First-principles data

Within r2SCAN, La$_2$Te$_2$O$_7$ [Fd$\bar{3}$m] is found to have a volumetric mass density of 6.40 g/cm^3, an E$_{compound}$ − E$_{competing}$ phases of 207 meV per atom and an energy of cohesion of 5.13 eV/atom.
Within r2SCAN, silver titanium sulfide (AgTi$_3$S$_6$) [P$\bar{3}$1m] is found to have a volumetric mass density of 3.76 g/cm^3, an E$_{compound}$ − E$_{competing}$ phases of 2 meV per atom, an energy of cohesion of 4.82 eV/atom and an electronic DOS g(E$_F$) of 0.44 per eV per atom.
As measured, BePo (F-43m) has a density of 7.3 g/cm³ (sphalerite). zinc-blende BePo [F-43m] was studied in r²SCAN+rVV10, where its volumetric mass density equals 7.25 g/cm^3, its E$_{compound}$ − E$_{competing}$ phases equals -105 meV per atom and its energy of cohesion equals 3.28 eV/atom.
Within r2SCAN, Hg2CdZnS4 [I-42m] is found to have a volumetric mass density of 6.10 g/cm^3, an E$_{compound}$ − E$_{competing}$ phases of 24 meV per atom and an energy of cohesion of 2.45 eV/atom.
Y$_2$Ge$_3$O$_9$ [P6$_3$/m] was studied in r2SCAN, where its volumetric mass density equals 4.43 g/cm^3, its E$_{compound}$ − E$_{competing}$ phases equals 103 meV per atom and its energy of cohesion equals 5.78 eV/atom.
magnesium titanium nitride (MgTi$_2$N) [P$\bar{3}$m1] was studied in r2SCAN, where its volumetric mass density equals 3.82 g/cm^3, its energy of cohesion equals 4.99 eV/atom and its electronic DOS g(E$_F$) equals 0.505 per eV per atom.
Within r2SCAN, silver antimonate [Pn$\bar{3}$] is found to have a volumetric mass density of 6.63 g/cm^3, an E$_{compound}$ − E$_{competing}$ phases of 47 meV per atom and an energy of cohesion of 3.89 eV/atom.
Within r2SCAN, Cs2AgGe3Sb [P213] is found to have a volumetric mass density of 5.04 g/cm^3, an E$_{compound}$ − E$_{competing}$ phases of 80 meV per atom and an energy of cohesion of 2.84 eV/atom.
Ni$_5$CuZnGa$_2$As [R3m] was studied in r²SCAN+rVV10, where its volumetric mass density equals 9.13 g/cm^3, its E$_{compound}$ − E$_{competing}$ phases equals 70 meV per atom, its energy of cohesion equals 4.18 eV/atom and its electronic DOS g(E$_F$) equals 0.52 per eV per atom.
Sc$_4$SbS$_3$ [P6$_3$/mmc] was studied in r2SCAN, where its volumetric mass density equals 4.26 g/cm^3, its E$_{compound}$ − E$_{competing}$ phases equals 38 meV per atom, its energy of cohesion equals 5.28 eV/atom and its electronic DOS g(E$_F$) equals 0.55 per eV per atom.
Within r²SCAN+rVV10, lead platinum tin oxide (Pb$_2$PtSn$_3$O$_{12}$) [P2/c] is found to have a volumetric mass density of 8.78 g/cm^3, an E$_{compound}$ − E$_{competing}$ phases of 45 meV per atom and an energy of cohesion of 4.57 eV/atom.
zinc beryllium oxide (Zn$_3$Be$_4$O$_7$) [P6$_3$] was studied in r2SCAN, where its volumetric mass density equals 4.69 g/cm^3, its E$_{compound}$ − E$_{competing}$ phases equals 61 meV per atom and its energy of cohesion equals 5.16 eV/atom.
Within r2SCAN, orthorhombic ferric molybdate is found to have a volumetric mass density of 3.51 g/cm^3, an E$_{compound}$ − E$_{competing}$ phases of -4 meV per atom and an energy of cohesion of 5.51 eV/atom.
zirconium aluminum carbide (Zr$_3$AlC) [Pm$\bar{3}$m] was studied in r2SCAN, where its volumetric mass density equals 5.63 g/cm^3, its E$_{compound}$ − E$_{competing}$ phases equals 79 meV per atom, its energy of cohesion equals 6.26 eV/atom and its electronic DOS g(E$_F$) equals 0.41 per eV per atom.
Y$_2$Zr$_5$O$_{12}$S [P2$_1$/m] was studied in r²SCAN+rVV10, where its volumetric mass density equals 5.74 g/cm^3, its E$_{compound}$ − E$_{competing}$ phases equals 38 meV per atom and its energy of cohesion equals 7.50 eV/atom.
Within r²SCAN+rVV10, Y$_2$Bi$_2$Ni$_2$ThO$_4$ [I4/mmm] is found to have a volumetric mass density of 8.68 g/cm^3, an E$_{compound}$ − E$_{competing}$ phases of 136 meV per atom, an energy of cohesion of 6.14 eV/atom and an electronic DOS g(E$_F$) of 0.35 per eV per atom.